formula	symmetry	functional	cell volume per atom [Å³ per atom]
CrRh2Te4	No. 12	DFT-r2SCAN	23.4